Computed values

We ran PET-MAD-S 1.6 (machine-learned potential) on tetragonal O₄SnTi (space group I4₁/amd) (on the lattice of HfSnO4) and found that its lowest zone-centre optic mode frequency (negative when imaginary) is -145.1 cm^-1.
We ran HSE06 on SrAg2Zn (space group R-3m) and found that its density of electronic states g(E) within roughly 0.2 eV on either side of the Fermi level is 0.377 states/eV per atom and its ⟨vF⟩ is 9.338 10⁵ m/s.
We ran r2SCAN on tetragonal CuHfZr₂ (space group P4/mmm) (+0.8% biaxial strain in the (001) plane) (remark: without LO-TO splitting) and found that its highest-frequency Γ mode without LO–TO splitting is 175 cm^-1.
We ran MS-B86bl on PrOF (space group P4/nmm) and found that its largest on-site spin moment is 1.883 μB.